DFT results

| formula | case | theory | remark | infrared intensity (per cell, field normal to the surface) [km/mol] |
|---|---|---|---|---|
| α-cristobalite SiO2(101) with 4.9 single silanols per nm² | band of the O-C stretch of CH3 bonded to O (one mode per cell) at the reacting site after the step O-H* + SiMe3(OMe) → O-SiMe2(OMe)* + CH4, 1.6 nm² cell | rev-vdW-DF2 | not checked against measurements; the product may have lower forms | 56 |